Formula, Symmetry, Case, Theory, Result, experimental value
Ti3Co2Cu, "P4/mmm, tetragonal", "(001) biaxial strain, ε = -1.5%", r²SCAN, lattice constant a 2.969 angstrom; length of lattice vector c 9.196 angstrom; crystal density 6.656 g/cc; average nearest-neighbor distance ⟨dNN⟩ 2.587 angstrom; shortest Co nearest-neighbour distance 2.574 angstrom; longest Co–neighbour distance in the first coordination sphere 2.589 angstrom, -
ordered Rb2S0.5Te0.5, "R-3m, rhombohedral", -, r²SCAN, lattice constant a 5.778 angstrom; length of lattice vector c 28.30 angstrom; crystal density 3.054 g/cc; average nearest-neighbor distance ⟨dNN⟩ 3.433 angstrom, -
ZrTiSe2Te2, P3m1, -1% uniaxial strain along [11-20], r²SCAN+D3(BJ), lattice constant a 3.770 angstrom; length of lattice vector c 12.92 angstrom; crystal density 5.801 g/cc; average nearest-neighbor distance ⟨dNN⟩ 2.683 angstrom; shortest Te nearest-neighbour distance 2.799 angstrom; longest Te–neighbour distance in the first coordination sphere 2.895 angstrom, -
MgRuGa, "Pmmm, orthorhombic", "(100) biaxial strain, ε = +2.4%", r²SCAN, lattice constant a 2.888 angstrom; lattice parameter b 4.121 angstrom; length of lattice vector c 4.672 angstrom; crystal density 5.827 g/cc; average nearest-neighbor distance ⟨dNN⟩ 2.593 angstrom; shortest Ru nearest-neighbour distance 2.516 angstrom, -
ZnGeP2, "P-4m2, tetragonal", -, r²SCAN, lattice constant a 3.806 angstrom; length of lattice vector c 5.477 angstrom; crystal density 4.186 g/cc; average nearest-neighbor distance ⟨dNN⟩ 2.340 angstrom; shortest P nearest-neighbour distance 2.335 angstrom; longest P–neighbour distance in the first coordination sphere 2.354 angstrom, "ZnGeP2 (chalcopyrite, I-42d): density 4.17 g/cm³"
ordered In0.75Al0.25P0.75Sb0.25, "Pmm2, orthorhombic", "(100) biaxial strain, ε = +1%", HSE06, lattice constant a 4.199 angstrom; lattice parameter b 8.463 angstrom; length of lattice vector c 6.026 angstrom; crystal density 4.545 g/cc; average nearest-neighbor distance ⟨dNN⟩ 2.513 angstrom; shortest In nearest-neighbour distance 2.550 angstrom, -
Ge3Sn6C, "R3m, rhombohedral", at 6 GPa, r²SCAN, lattice constant a 4.115 angstrom; length of lattice vector c 51.51 angstrom; crystal density 6.214 g/cc; average nearest-neighbor distance ⟨dNN⟩ 2.441 angstrom; shortest C nearest-neighbour distance 2.155 angstrom; longest C–neighbour distance in the first coordination sphere 2.155 angstrom, -
SiGe, Imm2, at 2 GPa, r²SCAN, lattice constant a 3.891 angstrom; lattice parameter b 6.717 angstrom; length of lattice vector c 6.727 angstrom; crystal density 3.805 g/cc; average nearest-neighbor distance ⟨dNN⟩ 2.360 angstrom; shortest Si nearest-neighbour distance 2.352 angstrom, -
ZrPtSn, "F-43m, cubic", -, r²SCAN, lattice constant a 6.378 angstrom; crystal density 10.37 g/cc; average nearest-neighbor distance ⟨dNN⟩ 2.762 angstrom, -
rutile HfO2, "P42/mnm, tetragonal", at 2.5 GPa, r²SCAN, lattice constant a 4.817 angstrom; length of lattice vector c 3.213 angstrom; crystal density 9.375 g/cc; average nearest-neighbor distance ⟨dNN⟩ 2.078 angstrom; avg. NN distance at the Hf site (6 neighbors) 2.082 angstrom, "HfO2 (tetragonal, P42/nmc) at ambient pressure: density 10.01 g/cm³ (high-temperature phase)"
In2GaN3, "P-3m1, trigonal", "(0001) biaxial strain, ε = -2%", PBEsol, lattice constant a 3.125 angstrom; length of lattice vector c 7.922 angstrom; crystal density 8.459 g/cc; average nearest-neighbor distance ⟨dNN⟩ 2.211 angstrom; shortest N nearest-neighbour distance 2.149 angstrom; longest N–neighbour distance in the first coordination sphere 2.292 angstrom, -
Y6InAgZn4, "I4/mmm, tetragonal", -, r²SCAN, lattice constant a 5.097 angstrom; length of lattice vector c 21.76 angstrom; crystal density 5.979 g/cc; average nearest-neighbor distance ⟨dNN⟩ 3.104 angstrom, -